Calculated properties

Pd4Pt2GeSi2 (P1); r2SCAN-L; near-Fermi-level density of states (DOS, window half-width ≈ 0.4 eV) 0.225 states/eV per atom
Nb5Se4 (I4/m), chlorine-for-selenium substitution (Cl_Se), site fraction 1/12; hybrid DFT (HSE06); near-Fermi-level density of states (DOS, window half-width ≈ 0.4 eV) 0.409 states/eV per atom
NbZr3HfN5 (R3m), neutral oxygen interstitial (O_i), supercell size: 30 atoms; DFT-PBEsol; near-Fermi-level density of states (DOS, window half-width ≈ 0.4 eV) 0.304 states/eV per atom
SrCa2Mg9 (R-3m), Sc substituting for Ca, 1 in 8; hybrid DFT (HSE06); near-Fermi-level density of states (DOS, window half-width ≈ 0.4 eV) 0.515 states/eV per atom
Ni3PtRu2Co (Imm2); HISS; near-Fermi-level density of states (DOS, window half-width ≈ 0.4 eV) 0.351 states/eV per atom; spin polarisation of the electronic states near the Fermi level -31.96 %; largest local spin magnetic moment μ_spin 2.136 μB
Zr3Y5N8 (R-3m), neutral nitrogen vacancy (V_N) (next to 3 Y and 3 Zr), supercell size: 32 atoms; DFT-PBEsol; near-Fermi-level density of states (DOS, window half-width ≈ 0.4 eV) 0.238 states/eV per atom
SnNbTi2 (Fm-3m); LDA (VWN); near-Fermi-level density of states (DOS, window half-width ≈ 0.4 eV) 0.800 states/eV per atom
Al6Cu3NiCo2 (Cm), zinc-for-copper substitution (Zn_Cu) (site 2 of 3), site fraction 1/9; BEEF-vdW; near-Fermi-level density of states (DOS, window half-width ≈ 0.4 eV) 0.347 states/eV per atom; spin polarisation of the electronic states near the Fermi level -3.93 %; largest local spin magnetic moment μ_spin 0.234 μB
Pd6La2B (P-3m1); vdW-DF-cx; near-Fermi-level density of states (DOS, window half-width ≈ 0.4 eV) 0.346 states/eV per atom
SnAu2Ba2As (P-6m2), neutral barium vacancy (V_Ba), supercell size: 24 atoms; DFT-PBEsol; near-Fermi-level density of states (DOS, window half-width ≈ 0.4 eV) 0.538 states/eV per atom
Ta6C3N (R3), germanium-for-carbon substitution (Ge_C) (site 3 of 3), site fraction 1/12; HISS; near-Fermi-level density of states (DOS, window half-width ≈ 0.4 eV) 0.298 states/eV per atom
In2CoZr6 (P-62m); DFT-PBEsol; near-Fermi-level density of states (DOS, window half-width ≈ 0.4 eV) 1.121 states/eV per atom